{"formula": "VCu2(10-11) surface", "sg": "P6/mmm", "case": "slab thickness = 10.0 Å", "xc": "LDA", "theoretical energy band gap [eV]": 0.00}
{"formula": "TaPd2(001) surface", "sg": "I4/mmm", "case": "slab thickness = 4.2 Å", "xc": "HSEsol", "DOS within ~0.2 eV of E_F [states/eV per atom]": 0.877}
{"formula": "HoCrO4", "sg": "I41/amd", "case": "(100) surface, 10.7 Å film", "xc": "PBEsol", "remark": "doubtful", "electron work function [eV]": 4.74}
{"formula": "GeSi5", "sg": "R3", "xc": "r²SCAN0", "theoretical largest spacing between adjacent energy levels near the Fermi level [eV]": 1.715, "theoretical energy separation between the highest filled and lowest empty states [eV]": 1.715}
{"formula": "Hf3Zr2Mn(100) surface", "sg": "Cmmm", "case": "slab thickness = 4.9 Å", "xc": "LDA", "electron work function [eV]": 3.88}
{"formula": "Hf3NbAl8", "sg": "R3m", "case": "neutral Nb_Al center (site 2 of 4), simulation box of 48 atoms", "xc": "r²SCAN+SOC", "DOS within ~0.4 eV of E_F [states/eV per atom]": 0.385}
{"formula": "Ga6N5P", "sg": "R3", "case": "neutral N vacancy (site 3 of 3), 24-atom cell", "xc": "mTASK", "total magnetic moment per cell [μ_B]": 1, "largest single-site spin moment (m_max) [μ_B]": 0.286}
{"formula": "AgAl7", "sg": "Fm-3m", "case": "Zn_Al center (next to 2 Ag and 10 Al), 1 in every 28 substituted", "xc": "r²SCAN+D3(BJ)", "DOS within ~0.4 eV of E_F [states/eV per atom]": 0.336}
{"formula": "B20 NiSi", "sg": "P213", "xc": "LDA (VWN)", "DOS within ~0.4 eV of E_F [states/eV per atom]": 0.351}
{"formula": "Mg4Pt2GaSi", "sg": "P-6m2", "case": "neutral Ga_Mg center (next to 3 Ga, 4 Mg and 4 Pt), simulation box of 32 atoms", "xc": "r2SCAN", "average outward displacement of the defect's nearest neighbors [Å]": -0.025, "displacement d_max of the most displaced host atom [Å]": 0.114}
{"formula": "AuAlS2", "sg": "R-3m", "xc": "SCAN", "m_e* [m_0]": 0.31}
{"formula": "Zr2Ag4Zn3(001) surface", "sg": "Fmmm", "case": "slab thickness = 6.7 Å", "xc": "TASK", "electron work function [eV]": 3.97}
{"formula": "Nb2VAu(110) surface", "sg": "P4/mmm", "case": "slab thickness = 9.1 Å", "xc": "HSE06", "DOS within ~0.2 eV of E_F [states/eV per atom]": 0.731}
{"formula": "PtGaAl4(110) surface", "sg": "I41/amd", "case": "slab thickness = 10.5 Å", "xc": "LDA", "DOS within ~0.2 eV of E_F [states/eV per atom]": 0.338}
{"formula": "AuAlClBr3", "sg": "P1", "xc": "PET-OMAD-S+D3(BJ) (machine-learned potential)", "modulus of rigidity (Hill average) [GPa]": 6.05, "E_Hill [GPa]": 15.68, "Poisson's ratio (Voigt–Reuss–Hill average)": 0.297}
{"formula": "LiRuO3(11-20) surface", "sg": "R3c", "case": "slab thickness = 10.0 Å", "xc": "PBEsol", "DOS within ~0.2 eV of E_F [states/eV per atom]": 0.507}
{"formula": "In5Al2Sb7", "sg": "Imm2", "case": "As_Sb center (site 3 of 4), 1 in every 14 substituted", "xc": "SevenNet-0+D3(BJ) (machine-learned potential)", "ΔE_sub [eV]": -0.26}
{"formula": "Hf2ZrC2N", "sg": "P-3m1", "xc": "rev-vdW-DF2", "DOS within ~0.4 eV of E_F [states/eV per atom]": 0.160}
{"formula": "CrSnO2", "sg": "P63/mmc", "case": "neutral Cr_i center, simulation box of 32 atoms", "xc": "PBEsol", "DOS within ~0.4 eV of E_F [states/eV per atom]": 0.230, "spin polarization around the Fermi energy [%]": -1.15, "total magnetic moment per cell [μ_B]": 26.37, "largest single-site spin moment (m_max) [μ_B]": 2.615}
{"formula": "Mg12PdIn3", "sg": "P4/mmm", "case": "neutral Pd-on-In antisite (site 2 of 2), 32-atom cell", "xc": "rMS-RPBEl", "DOS within ~0.4 eV of E_F [states/eV per atom]": 0.404}
{"formula": "NbIr7", "sg": "Fm-3m", "case": "Ag substituting for Ir (next to 12 Ir), 1 in 28", "xc": "r2SCAN", "unit-cell parameter a [Å]": 7.761, "mean distance between the dopant and its 12 nearest neighbours [Å]": 2.803, "volumetric strain based on volume per atom [%]": 0.616}
{"formula": "HfPt4S4Se6", "sg": "C2/m", "case": "two-dimensional structure, 2L", "xc": "optB88-vdW", "electron affinity (EA) [eV]": 4.81}
{"formula": "ThNI", "case": "two-dimensional structure", "xc": "HISS+SOC", "electron affinity (EA) [eV]": 2.48}
{"formula": "Sr2RuGa3", "sg": "P63/mmc", "case": "neutral Va_Ru center, supercell size: 36 atoms, reference: pure elements", "xc": "SevenNet-0 (machine-learned potential)", "E_form [eV]": 0.93}
{"formula": "Na3Ca3AlAs4", "sg": "P63mc", "case": "Si_As center (4-fold site), 1 in every 16 substituted", "xc": "r2SCAN", "remark": "doubtful: the moment doesn't fit the electron count, so bands are partly filled on this k-mesh", "total magnetic moment per cell [μ_B]": 0.889, "largest single-site spin moment (m_max) [μ_B]": 0.223}
{"formula": "CaPd2NiGa4(10-10) surface", "sg": "R-3m", "case": "slab thickness = 4.8 Å", "xc": "PBEsol", "DOS within ~0.2 eV of E_F [states/eV per atom]": 0.524}
{"formula": "Ca3Ni2Ga4", "sg": "C2/m", "xc": "mBEEF", "DOS within ~0.2 eV of E_F [states/eV per atom]": 0.514}
{"formula": "Pt2Pd5Al", "sg": "Pbam", "case": "neutral Va_Pd center (site 3 of 3), simulation box of 32 atoms", "xc": "HSE06", "DOS within ~0.4 eV of E_F [states/eV per atom]": 0.695}
{"formula": "VNiGe", "sg": "Pnma", "xc": "HSE06", "remark": "doubtful: it includes the strain energy of another functional's geometry", "E_form [eV per atom]": -0.37}
{"formula": "MnCo3Pt7Ni5", "sg": "Imm2", "case": "Al_Pt center (site 4 of 7), doped with 7.14% aluminum", "xc": "PBEsol", "DOS within ~0.4 eV of E_F [states/eV per atom]": 1.299, "spin polarization around the Fermi energy [%]": -33.39, "total magnetic moment per cell [μ_B]": 27.06, "largest single-site spin moment (m_max) [μ_B]": 3.117}
{"formula": "BaZn2AlGe", "sg": "I4mm", "case": "neutral Va_Ge center, simulation box of 25 atoms", "xc": "rev-vdW-DF2", "DOS within ~0.4 eV of E_F [states/eV per atom]": 0.373}
{"formula": "AuBi2As", "case": "(11-20) surface slab, ~10 Å thick, indexed on the ordered crystal's axes", "xc": "r2SCAN", "electron work function [eV]": 4.37}